- hydroxylated (-111) face of monoclinic-phase HfO<sub>2</sub> bearing 2.3 terminal and 2.3 bridging OH groups per square nanometer, surface Hf atom (bonded to 6 O, and to O of the adsorbate; 1.8 Å below the adsorbate-free surface's top heavy atom; one of 2 alike) beside the adsorbed product of the step OH* + MeSO3H → O3SMe* + H2O, coverage 0.76 per nm²: HSE06 ΔSCF on r²SCAN+rVV10 geometries (remark: its lab check passed, but had no case like this; its calibration, in a metal, may not carry over; the product may have lower forms; less sure for a transition metal in a compound) core-level Hf 4f7/2 binding energy (from the vacuum level of the adsorbate-free surface, calibrated to one measured line) 21.46 eV